Computed values

tetragonal Zr8NiPtAlGa (#89), superlattice period 1 + 1 by r2SCAN (remark: doubtful: the result may have an error that comes from the set-up or the analysis) -> mean interatomic distance between gallium and its 10 nearest neighbouring atoms 2.842 Å, mean interatomic distance between aluminum and its 10 nearest neighbouring atoms 2.869 Å
orthorhombic intermetallic Hf4GaSn (#57), superlattice period 2 + 2 by r2SCAN -> mean interatomic distance between gallium and its 10 nearest neighbouring atoms 2.823 Å
monoclinic LaScPd2InGa (#10), superlattice period 1 + 1 by r2SCAN -> mean interatomic distance between gallium and its 10 nearest neighbouring atoms 2.962 Å, mean interatomic distance between indium and its 10 nearest neighbouring atoms 3.018 Å